## ordered SnSe$_{0.5}$S$_{0.5}$, isolated sheet, on the lattice of Ge2SeS
HSEsol results
ionization potential (IP): 4.52 eV

## TiF$_{3}$ (titanium trifluoride), isolated sheet
hybrid DFT (HSE06) results
remark: doubtful: this k-mesh is coarse for a metal
ionization potential (IP): 6.81 eV

## W2Se3S, sheet, +4.8% biaxial strain in its plane
HSE06@PBE results
remark: doubtful
ionization potential (IP): 5.17 eV

## MoSSe, sheet
DFT-PBE results
remark: doubtful
ionization potential (IP): 5.90 eV

## CrSiTe$_{3}$ (chromium silicon telluride), isolated sheet
DFT-PBE results
ionization potential (IP): 4.99 eV

## InI, sheet, +1.6% biaxial strain in its plane
DFT (r2SCAN) results
ionization potential (IP): 4.96 eV

## ordered W$_{0.5}$Mo$_{0.5}$S$_{2}$, isolated sheet
PW91 results
ionization potential (IP): 5.89 eV

## WSeTe, isolated sheet, +0.5% uniaxial strain along a shortest lattice vector
DFT (r2SCAN) results
ionization potential (IP): 5.00 eV

## ordered GeTe$_{0.5}$Se$_{0.5}$, isolated sheet
DFT (r2SCAN) results
remark: doubtful
ionization potential (IP): 4.48 eV

## SnO (tin monoxide), isolated sheet
PBE+D3(BJ) results
ionization potential (IP): 5.38 eV

## GeSb2SeTe3, sheet, -1% uniaxial strain along a shortest lattice vector
DFT-PBEsol results
remark: doubtful
ionization potential (IP): 5.80 eV

## Hf$_{3}$S$_{4}$Se$_{2}$, isolated sheet, -0.5% uniaxial strain in its plane, at right angles to a shortest lattice vector
DFT-PBE results
ionization potential (IP): 5.95 eV